When an O atom (bonded to 1 Ga and 3 Zn at 1.84 to 2.07 Å) in low-density amorphous InGaZnO4 (4.75 g/cm³) (no defects, quench #3) is calculated with HSE06 on r²SCAN geometries (remark: such values missed their lab check; a learned potential made the glass), the C_Q(¹⁷O) is 3.00 MHz. When H2Se on the (0001) face of low-quartz SiO2 bearing 9.7 geminal silanol groups per nm² (molecular adsorption, coverage 0.70 nm⁻²) is calculated with r²SCAN+rVV10 (remark: this method missed its lab check), the adsorption energy E_ads (negative = exothermic) is -0.27 eV. We ran transition-state theory on rev-vdW-DF2//r²SCAN+rVV10 on the reaction C7H5O* + H2 → benzaldehyde + H* at a full inhibitor layer of benzaldehyde (bound by benzaldehyde → C7H5O* + ½ H2; 2.0 per nm²) on pristine Mo(110) (lateral cell area 1.54 nm², under 10 Pa of gas) (remark: r2SCAN+rVV10 missed its lab check on layers' densities and losses; a barrierless path may exist; the saddle covers only part of the step; the saddle may be that of another motion; the top comes before the co-reactant splits) and found that its Arrhenius parameter Ea for the rate constant from the adsorbed state at 250 °C is 0.24 eV, its log10[k(250 °C)/s⁻¹] for the adsorbed precursor state reacting is 11.9, its log10 of the backward rate constant (s⁻¹) at 250 °C is 6.3 and its lg of the reactive collision probability at the surface at 250 °C is -23.1. When the B interstitial in monoclinic HfO2 (P2_1/c, No. 14) (spin state with total moment 0 μB for defect charge +3 and 1 μB for defect charge +2, metastable form of the defect at charge +3) is calculated with r²SCAN (remark: one charge is never the lowest (negative U); the host also self-traps holes; such energies were too low in their lab check), the vertical emission energy for recombination of a valence band hole with the defect in charge state +2 is 1.33 eV. We ran transition-state theory on r²SCAN+rVV10 on a single Cu adatom on Ru(0001) with W in a quarter of its top layer (remark: not checked against measurements; the added element's arrangement is assumed; only a scale, as the barrier is under 3 kT) and found that its hopping rate per path in the easiest direction at 400 °C is 1.3e+11 s⁻¹. When the reaction [C5HF6O2]* + HfCl4 → Cl* + [C5HF6O2]HfCl3* at a full inhibitor layer of hexafluoroacetylacetone (enol) (bound by Hhfac → C5HO2F6* + ½ H2; 2.7 per nm²) on pristine Cu(111) (1.48 nm² periodic slab model) is calculated with r²SCAN+rVV10 (remark: not checked against measurements; a higher saddle may lie on the way; the top may be a constrained point on the way into the layer), the ETS relative to the separated reactants is 0.14 eV. When the complex formed by a Ge substitutional on Si and a vacant N site in β-Si3N4 (N site, CN = 3 (Si), d_avg = 1.74 Å, M = 1 μB (q = -2), 0 μB (q = -3), metastable at q = -3) is calculated with HSE (remark: such values missed their lab check), the emission FWHM at 0 K for hole capture in charge state -3 is 0.56 eV. We ran r²SCAN on HSE06 geometries on the complex formed by Zn at a substitutional site and Zn at a substitutional site in diamond cubic Si (Fd-3m, No. 227) (charge +1, spin 1/2, about C2h symmetry, nucleus: Si with 3 Si at 2.33 to 2.36 Å and 1 Zn at 2.41 Å, 4.05 Å from the atom with the most spin, mean of 4 alike) (remark: probably depends on the cell's size; sensitive to the k-mesh; rough, as it's sensitive to the k-mesh; the isotropic part lacks core polarization) and found that its ²⁹Si isotropic hyperfine coupling constant is -7.14 MHz and its ²⁹Si anisotropic hyperfine parameter b (with A∥ = a + 2b) is -4.13 MHz.